formula & symmetry & case & method & tensile surface stress τ averaged over in-plane directions [N/m] \\
\hline
Sc$_{5}$Se$_{7}$ & C2/m & (101)-oriented surface, Se termination above Se, Se and Sc & r2SCAN & 1.3 \\
SnV$_{2}$O$_{6}$ & P$\bar{3}$1m & (10$\bar{1}$2)-oriented surface, O termination above a half-occupied layer of Sn and O & r2SCAN & 0.1 \\
hcp cadmium & - & (0001)-oriented surface, Cd termination above Cd & r2SCAN & 0.6 \\
CuIn$_{2}$AsS$_{2}$ & I$\bar{4}$m2 & (001)-oriented surface, a half-occupied layer of Cu termination above S & r2SCAN & -0.2 \\
Tl4Ta2S11 & P-1 & (001) surface, ending in Tl over S & r2SCAN+rVV10 & 0.1 \\
Y$_{4}$CuTe$_{2}$Se & P2/m & (001)-oriented surface, a half-occupied layer of Te termination above 2 Y & r2SCAN+rVV10 & 0.5 \\
CsSbO$_{2}$ & C2/c & (110)-oriented surface, Cs termination above O & r2SCAN & 0.2 \\
EuAl2 & Fd-3m & (111) surface, ending in half a plane of Al over Eu & r2SCAN & 1.2 \\
Ba$_{3}$GaO$_{5}$ & I4/mcm & (101)-oriented surface, a half-occupied layer of O termination above Ba & r2SCAN & 0.1 \\
SrAg$_{2}$ & Imma & (001)-oriented surface, 2 Ag termination above Sr & r2SCAN & 0.7 \\
Hf$_{5}$N$_{2}$ & C2/c & (100)-oriented surface, a half-occupied layer of Hf termination above Hf and N & r2SCAN & 1.7 \\
SrPtAl2 & Cmcm & (001) surface, ending in Al over SrPt & r2SCAN & 0.0 \\